crystal; method; remark; distance to the closest Mo atom at the transition state for the easiest surface hop [angstrom]; zTS − z_top(clean) for the lowest-barrier hop [angstrom]; Bader charge at the transition state of the lowest-barrier hop [e]; unsigned Hirshfeld spin moment of the adatom in the transition state for the easiest hop [Bohr magnetons]
a single Mo adatom on Mo(110) with Al in a quarter of its top layer; r2SCAN+rVV10; the added element's arrangement is assumed; 2.25; 1.76; -0.41; 1.82